monoclinic Al2PAs [Cm] by DFT-PBE (remark: doubtful: it includes the strain energy of another functional's geometry) → relative total energy (Cc phase taken as zero) 0.55 meV/atom
tetragonal YBi2O4Cl [P4/mmm] by DFT-PBE → me* 0.27 mₑ
rhombohedral AgNiAsCl [R3m], -1.5% (0001) biaxial strain by PET-MAD-S 1.6 (machine-learned potential) → E_strain 2.727 meV/atom, average in-plane stress (tensile positive) -1.647 GPa
MnFePtNi9 [P3m1] by PET-OMat-S (machine-learned potential) → volume per atom 11.5 Å³ per atom
tetragonal germania, at p = 9 GPa by DFT-PBEsol → unit cell dimension a 4.360 Å, c-axis lattice parameter 2.869 Å, mass density 6.371 g cm⁻³, ⟨dNN⟩ 1.871 Å, distance from germanium to the closest atom in its first coordination shell 1.871 Å, distance from Ge to its farthest first-shell neighbor 1.881 Å; vs measured: GeO2 (argutite, P42/mnm) at ambient pressure: density = 6.28 g/cm³ (from X-ray cell); GeO2 (rutile, P42/mnm) at ambient pressure: a = 4.39, c = 2.86 Å
monoclinic GeSi2N4 [Pm], -0.8% (100) biaxial strain by HSE06@PBE → calculated minimum direct band gap 5.022 eV
TiSO5 [Pnma], -1.6% biaxial strain in the (100) plane by PET-OMAD-S (machine-learned potential) → E_strain 3.792 meV/atom, average in-plane stress (tensile positive) -2.834 GPa
rhombohedral WSSe [R3m] by r2SCAN+D3(BJ) → formation energy -0.80 eV per atom
FeB-type manganese monoboride [Pnma] by vdW-DF-cx → net magnetic moment μ 0.91 μB per atom; vs measured: saturation moment per atom = 0.96 μB (0 K)
SnSSe, sheet, uniaxial Δa/a0 = +1.2%, with a the shortest lattice vector by HSE06@PBE (remark: doubtful) → E_vac − E_CBM 5.27 eV
trigonal LiCaInF6 [P-31c] by DFT-PBE → elastic constant C33 73.31 GPa, elastic constant C44 37.74 GPa, νH 0.297, longitudinal wave velocity of the polycrystalline aggregate 4.941 km s⁻¹, vt (polycrystal) 2.656 km s⁻¹, Debye temperature from elastic constants 367.6 K
trigonal Nb2SeTe3 [P3m1] by LAK (remark: doubtful: it includes the strain energy of another functional's geometry) → formation energy -0.48 eV per atom